DFT results

When gold (Au) is calculated with r²SCAN+rVV10, the shear modulus is 22 GPa and the Young's modulus is 62 GPa. Measurements on Au (Fm-3m) find a shear modulus of 28 GPa (fcc, 293 K) and a Young's modulus of 82.7 GPa (wrought).

When Ba4Sr2Ti2V3O16 (I4/mmm, tetragonal) is calculated with r2SCAN meta-GGA, the volume is 13 Å³ per atom.

We ran r2SCAN meta-GGA on Rh14Pt11Sn3 (C2/m) and found that its volume is 15 Å³ per atom.

We ran r2SCAN meta-GGA on Ta3NbW2Re4 (I4/mmm, tetragonal) and found that its net magnetic moment is 0.0 μB per atom.

We ran GGA-PBEsol on CaIrSi (P4/nmm, tetragonal) and found that its net magnetic moment is 0.0 μB per atom.

We ran derived from HSE06, and from the study of doping limits (r²SCAN+rVV10, against HSE06's band edges) on NaSiSe2 (P-1, triclinic) and found that its span between the two doping limits is 1.69 eV.

When Mo2Pd (C2/m, monoclinic) is calculated with r2SCAN meta-GGA, the density is 10.73 g/cm³, the energy above competing phases is 66 meV/atom, the cohesive energy is 5.09 eV/atom and the states at Fermi level is 0.69 per eV per atom.

We ran r2SCAN meta-GGA on Nb2O5 (I4mm) and found that its net magnetic moment is 0.0 μB per atom.

When Ti3AlSi2 (Pnma, orthorhombic) is calculated with r2SCAN meta-GGA, the formation energy is -0.6 eV per atom.

We ran r²SCAN+U on LiSr2CuGa2Te2O12 (P-1, triclinic) and found that its net magnetic moment is 0.0 μB per atom.

We ran r2SCAN meta-GGA on calcium metaborate(I) and found that its formation energy is -2.9 eV per atom. As measured, CaB2O4 (Pbcn) has a formation enthalpy of -2077 kJ/mol, or -3.075 eV/atom (298 K).

When diarsenic pentaselenide (As2Se5) (Fdd2, orthorhombic) is calculated with r²SCAN+rVV10, the formation energy is 0.0 eV per atom.

We ran r2SCAN meta-GGA on the (10-10) surface plane of LiPb3SiSe4Br3 (P6_3, hexagonal) (a different cut) and found that its surface energy is 0.2 J/m².

When AgBO2 (Cc) is calculated with r²SCANh, the calculated band gap is 2.5 eV.

When WFeAl2Si2 (F222, orthorhombic) is calculated with r2SCAN meta-GGA, the formation energy is -0.2 eV per atom.

When Th5Be4Ga2Si5 (P3m1) is calculated with r2SCAN meta-GGA, the density is 7.74 g/cm³, the cohesive energy is 5.22 eV/atom and the states at Fermi level is 0.268 per eV per atom.